Computed values

| Compound | Case | Method | Remark | log10 of the thermodynamic equilibrium fraction of formula units found as monomers at T = 100 °C | log10 of the thermodynamic equilibrium fraction of formula units found as monomers at T = 200 °C | log10 of the thermodynamic equilibrium fraction of formula units found as monomers at T = 300 °C | log10 of the thermodynamic equilibrium fraction of formula units found as monomers at T = 400 °C |
|---|---|---|---|---|---|---|---|
| gaseous RuCl4 | 10 Pa diluted in 100 Pa N2 | PBE0-D3(BJ) | not checked against measurements; a ground state's spin is unsure | -0.8 | 0.0 | 0.0 | 0.0 |
| gaseous ScBr3 | 10 Pa in 100 Pa of N2 | r2SCAN-D4//PBE0-D3(BJ) | not checked against measurements | -6.6 | -3.8 | -2.0 | -0.7 |